Calculated properties

* TiV2Cu (space group P4mm), keeping the TiNb2Cu lattice: PBEsol density of electronic states g(E) within roughly 0.2 eV on either side of the Fermi level 1.388 states/eV per atom, mean magnitude of the group velocity on the Fermi surface 2.063 10⁵ m/s
* Ti5MoRu4 (space group P4/mmm), +1.5% shear strain between [001] and [110]: HSE06 density of electronic states g(E) within roughly 0.2 eV on either side of the Fermi level 0.362 states/eV per atom, strain energy Es 0.562 meV atom⁻¹, shear component of the stress tensor 1.040 GPa
* BaMgAl3 (space group I-4m2): PBEsol density of electronic states g(E) within roughly 0.2 eV on either side of the Fermi level 0.355 states/eV per atom, shear modulus (VRH average) 34.51 GPa, polycrystalline Young's modulus (Hill) 83.70 GPa, second-order elastic constant C11 80.48 GPa, second-order elastic constant C12 29.33 GPa, second-order elastic constant C13 32.70 GPa
* Rh3Co (space group Pm-3m), under uniaxial strain of +1.5% in the [110] direction, other dimensions fixed: PBEsol density of electronic states g(E) within roughly 0.2 eV on either side of the Fermi level 1.510 states/eV per atom, mean magnitude of the group velocity on the Fermi surface 3.337 10⁵ m/s, spin polarisation near the Fermi level -1.79 %, maximum local spin moment 1.830 μ_B, magnetocrystalline anisotropy energy (positive for an easy axis) -0.003 meV atom⁻¹, magneto-crystalline anisotropy energy (MAE) per volume (positive values favour an easy axis) -0.035 MJ/m³
* Ti6In2N (space group P-3m1): PBEsol density of electronic states g(E) within roughly 0.2 eV on either side of the Fermi level 1.213 states/eV per atom
* PtAuO2 (space group P2/m), -3% strain applied along the [001] axis: PBEsol density of electronic states g(E) within roughly 0.2 eV on either side of the Fermi level 0.392 states/eV per atom, strain energy Es 5.660 meV atom⁻¹, uniaxial stress (+ tensile, − compressive) -3.861 GPa
* Nb3TaVN5 (space group Cm): r2SCAN (remark: doubtful: the average over energy may be far from the value at the Fermi level itself, and can even change the other way) density of electronic states g(E) within roughly 0.2 eV on either side of the Fermi level 0.102 states/eV per atom
* Ba5AuZn4 (space group P4/mmm), -0.75% strain applied along the [100] axis: r2SCAN+rVV10+SOC density of electronic states g(E) within roughly 0.2 eV on either side of the Fermi level 0.841 states/eV per atom
* Cu3AsS4 (space group P-43m), under uniaxial strain of +3% in the [001] direction, other dimensions fixed: MS-B86bl density of electronic states g(E) within roughly 0.2 eV on either side of the Fermi level 0.353 states/eV per atom, strain energy Es 4.278 meV atom⁻¹, uniaxial stress (+ tensile, − compressive) 3.168 GPa
* Ge3Si4C3 (space group Cm), +1% biaxial strain in the (100) plane: PBEsol density of electronic states g(E) within roughly 0.2 eV on either side of the Fermi level 0.108 states/eV per atom, strain energy Es 1.133 meV atom⁻¹, mean in-plane stress σ∥ (positive = tensile) 1.401 GPa
* BePb2SnTe4 (space group P2/m): HSE06 density of electronic states g(E) within roughly 0.2 eV on either side of the Fermi level 0.033 states/eV per atom
* Au7Li (space group I4/mmm), keeping the Au7Cu lattice: PBEsol (remark: doubtful) density of electronic states g(E) within roughly 0.2 eV on either side of the Fermi level 0.260 states/eV per atom
* Zr2Pd2Sn (space group P4/mbm): MS-PBEl density of electronic states g(E) within roughly 0.2 eV on either side of the Fermi level 0.456 states/eV per atom
* Mg2Be2ZnTe5 (space group R3m), under 0.5 GPa: mBEEF density of electronic states g(E) within roughly 0.2 eV on either side of the Fermi level 0.228 states/eV per atom
* RhNi3Al4 (space group P4/mmm): HSE06 density of electronic states g(E) within roughly 0.2 eV on either side of the Fermi level 0.392 states/eV per atom, shear modulus (VRH average) 65.04 GPa, polycrystalline Young's modulus (Hill) 174.3 GPa, second-order elastic constant C11 206.5 GPa, second-order elastic constant C12 170.1 GPa, second-order elastic constant C13 161.1 GPa
* dinickel germanide (space group P-62m): TPSS density of electronic states g(E) within roughly 0.2 eV on either side of the Fermi level 0.358 states/eV per atom
* CeIrAl4Ga2 (space group P4/mmm), keeping the CeIrAl4Si2 lattice: mBEEF (remark: doubtful: a missing or small moment may come from starting with too little spin, or none) density of electronic states g(E) within roughly 0.2 eV on either side of the Fermi level 0.688 states/eV per atom
* Ru4Ni5 (space group I4/mmm), keeping the Ru4Ir5 lattice: PBEsol density of electronic states g(E) within roughly 0.2 eV on either side of the Fermi level 1.560 states/eV per atom, spin polarisation near the Fermi level 3.64 %, shear modulus (VRH average) 76.27 GPa, polycrystalline Young's modulus (Hill) 184.3 GPa, second-order elastic constant C11 191.2 GPa, second-order elastic constant C12 48.25 GPa
* ordered TiP0.5Sb0.5 (space group P63/mmc), -2% strain applied along the [11-20] axis: r2SCAN density of electronic states g(E) within roughly 0.2 eV on either side of the Fermi level 0.355 states/eV per atom, strain energy Es 3.828 meV atom⁻¹, uniaxial stress (+ tensile, − compressive) -3.098 GPa
* Co3Zn4 (space group R-3m): r2SCAN+rVV10 (remark: doubtful: the cells may differ in a second way, such as a distortion that only some of them made, so their differences needn't come from the stated change) density of electronic states g(E) within roughly 0.2 eV on either side of the Fermi level 0.543 states/eV per atom
* Hf3Nb3Pt2 (space group Pmm2), -4.5% strain applied along the [010] axis: HSE06 density of electronic states g(E) within roughly 0.2 eV on either side of the Fermi level 0.397 states/eV per atom, strain energy Es 39.81 meV atom⁻¹, uniaxial stress (+ tensile, − compressive) -16.09 GPa
* BaMgNi5P2 (space group P4/mmm), -0.5% strain applied along the [110] axis: LDA density of electronic states g(E) within roughly 0.2 eV on either side of the Fermi level 0.669 states/eV per atom
* Y4PSe2S (space group P2/m): r2SCAN density of electronic states g(E) within roughly 0.2 eV on either side of the Fermi level 0.358 states/eV per atom
* PuPt (space group Cmcm): LDA (VWN) density of electronic states g(E) within roughly 0.2 eV on either side of the Fermi level 3.810 states/eV per atom, mean magnitude of the group velocity on the Fermi surface 0.962 10⁵ m/s, spin polarisation near the Fermi level 87.01 %, maximum local spin moment 4.798 μ_B